Simulation summary

methyl-terminated amorphous SiO2 with residual OH (2.8 Si-CH3 and 1.4 OH per nm²), a model of SiOCH, reaction O-H* + Ru(EtCp)2 → O-Ru(EtCp)* + EtCpH (Ru(EtCp)2 = bis(ethylcyclopentadienyl)ruthenium) at a full inhibitor layer of butanoic acid (bound by nPrCOOH + OH* → C4H7O2* + H2O; 0.7 per nm²), cell footprint 1.45 nm² | r2SCAN+rVV10 (remark: one patch of a glass that a learned potential made; the slab may have a lower form) | Bader partial charge on the reacting O atom in the transition-state structure: -1.45 e | Bader partial charge on the reacting H atom in the transition-state structure: 0.42 e | Bader partial charge on the reacting Ru atom in the transition-state structure: 0.81 e | Bader partial charge on the reacting C atom in the transition-state structure: -0.18 e